Calculated properties

Q: What does r2SCAN give for Y3Se2S2 (C2/m)?
A: The theoretical band gap is 0.00 eV.

Task: estimate the r2SCAN+rVV10 result for ZrGe2O6 (P-31m).
Answer: theoretical band gap 4.14 eV

Task: estimate the r2SCAN result for monoclinic Li2SnO3 (C2/c).
Answer: theoretical band gap 4.12 eV

In the lab, RuP4 (r, CdP4 type, P21/c) shows a band gap of 0.38 eV (powder, 300 to 500 K, thermal gap, twice the resistivity activation energy, resistivity vs temperature).
Q: What does r2SCAN give for RuP4 (P21/c)?
A: The theoretical band gap is 1.02 eV.

Task: estimate the r2SCANh result for Ba2InNbO6 (Fm-3m).
Answer: theoretical band gap 4.94 eV

Experiment gives Cu2ZnGeS4 (Pmn21) a band gap of 2.0 eV (orthorhombic).
Task: estimate the HSE06 result for orthorhombic Cu2ZnGeS4.
Answer: theoretical band gap 1.83 eV

Q: What does TASK give for 1:2 ordered perovskite Ba3MgTa2O9?
A: The theoretical band gap is 4.51 eV.

In the lab, BaBi2Nb2O9 (I4/mmm) shows a band gap of 3.3 eV (tetragonal).
Q: What does DD-r2SCANH with spin-orbit coupling give for BaBi2Nb2O9 (I4/mmm)?
A: The theoretical band gap is 3.15 eV.